DFT results

* Mg6AuAl2 [P-62m]: DFT-r2SCAN field gradient Vzz (Au) 13.3 ×10²¹ V/m², field gradient's asymmetry (Au) 0.00, quadrupole coupling size (Au) 176 MHz, highest NQR line (Au) 88.0 MHz
* Rb₃Hg₂ZnF₉ [P-3m1, no. 164]: DFT-r2SCAN field gradient Vzz (Hg) -0.83 ×10²¹ V/m², field gradient's asymmetry (Hg) 0.00, quadrupole coupling size (Hg) 7.81 MHz, highest NQR line (Hg) 3.90 MHz
* Cs4NaHg3F12 [Im-3m]: DFT-r2SCAN field gradient Vzz (Hg) -10.6 ×10²¹ V/m²
* TlIr(SO₄)₂ [P-3, no. 147]: DFT-r2SCAN field gradient Vzz (Ir) -4.07 ×10²¹ V/m², field gradient's asymmetry (Ir) 0.00, quadrupole coupling size (Ir) 80.3 MHz, highest NQR line (Ir) 40.1 MHz
* CaIrIn₃ [Pnma, no. 62]: DFT-r2SCAN field gradient Vzz (Ir) -4.93 ×10²¹ V/m², field gradient's asymmetry (Ir) 0.67
* CaIrAsO₆ [P-31c, no. 163]: DFT-r2SCAN field gradient Vzz (Ir) -22.6 ×10²¹ V/m², field gradient's asymmetry (Ir) 0.00
* MnRhPt2 [P4/mmm]: DFT-r2SCAN field gradient Vzz (Rh) -0.83 ×10²¹ V/m²
* Ca₄LaAg₂ [P2₁/m, no. 11]: DFT-r2SCAN field gradient Vzz (La) -5.30 ×10²¹ V/m², field gradient's asymmetry (La) 0.29, quadrupole coupling size (La) 26.4 MHz, highest NQR line (La) 5.60 MHz
* SrNiIrAl5 [Imm2]: DFT-r2SCAN field gradient Vzz (Ir) -4.26 ×10²¹ V/m², field gradient's asymmetry (Ir) 0.35, quadrupole coupling size (Ir) 84.0 MHz, highest NQR line (Ir) 42.9 MHz
* Y₂Au₃Al₆ [P-62m, no. 189]: DFT-r2SCAN field gradient Vzz (Au) 6.57 ×10²¹ V/m², field gradient's asymmetry (Au) 0.76, quadrupole coupling size (Au) 86.9 MHz, highest NQR line (Au) 47.4 MHz
* Hf₄PdAu [P4/mmm, no. 123]: DFT-r2SCAN field gradient Vzz (Au) -22.2 ×10²¹ V/m², field gradient's asymmetry (Au) 0.00
* Zr₂Ir₂Sn [P4/mbm, no. 127]: DFT-r2SCAN field gradient Vzz (Ir) 15.4 ×10²¹ V/m², field gradient's asymmetry (Ir) 0.99
* CaGeIrO6 [P-31c]: DFT-r2SCAN field gradient Vzz (Ir) 5.75 ×10²¹ V/m², field gradient's asymmetry (Ir) 0.17, quadrupole coupling size (Ir) 114 MHz, highest NQR line (Ir) 57.0 MHz
* SrScPt₂In [I-4m2, no. 119]: DFT-r2SCAN field gradient Vzz (Pt) 27.4 ×10²¹ V/m², field gradient's asymmetry (Pt) 1
* Ba₃Sr₂Ir [C2/c, no. 15]: r²SCAN+rVV10 field gradient Vzz (Sr) -4.39 ×10²¹ V/m², field gradient's asymmetry (Sr) 0.31, quadrupole coupling size (Sr) 32.4 MHz, highest NQR line (Sr) 5.36 MHz, field gradient Vzz (Ir) 10.5 ×10²¹ V/m², field gradient's asymmetry (Ir) 0.74
* Sc₆IrSn₂ [P-62m, no. 189]: DFT-r2SCAN field gradient Vzz (Ir) 33.6 ×10²¹ V/m², field gradient's asymmetry (Ir) 0.00, quadrupole coupling size (Ir) 663 MHz, highest NQR line (Ir) 332 MHz
* La₂Au₂Al₃ [C2/m, no. 12]: DFT-r2SCAN field gradient Vzz (Au) 13.3 ×10²¹ V/m², field gradient's asymmetry (Au) 0.07
* NaLa₂IrO₆ [P2₁/c, no. 14]: DFT-r2SCAN field gradient Vzz (Ir) 24.5 ×10²¹ V/m², field gradient's asymmetry (Ir) 0.13, quadrupole coupling size (Ir) 483 MHz, highest NQR line (Ir) 242 MHz
* FePt₃ [P6₃/mmc, no. 194]: DFT-r2SCAN field gradient Vzz (Pt) 4.00 ×10²¹ V/m², field gradient's asymmetry (Pt) 0.56
* BaAu₂Ge [I-4m2, no. 119]: DFT-r2SCAN field gradient Vzz (Au) -47.3 ×10²¹ V/m², field gradient's asymmetry (Au) 0.47
* VMnRuPt [Pmmm]: DFT-r2SCAN field gradient Vzz (Pt) 12.1 ×10²¹ V/m², field gradient's asymmetry (Pt) 0.61
* CuMnAu₂O₆ [C2/c, no. 15]: r²SCAN+U field gradient Vzz (Au) -4.68 ×10²¹ V/m², field gradient's asymmetry (Au) 0.86, quadrupole coupling size (Au) 61.9 MHz, highest NQR line (Au) 34.5 MHz
* Sc₆AuAl₅ [Cmmm, no. 65]: DFT-r2SCAN field gradient Vzz (Au) -2.05 ×10²¹ V/m², field gradient's asymmetry (Au) 0.44, quadrupole coupling size (Au) 27.1 MHz, highest NQR line (Au) 14.0 MHz
* Y4Rh3Au [P4/mmm]: DFT-r2SCAN field gradient Vzz (Au) 1.90 ×10²¹ V/m², field gradient's asymmetry (Au) 0.00, quadrupole coupling size (Au) 25.2 MHz, highest NQR line (Au) 12.6 MHz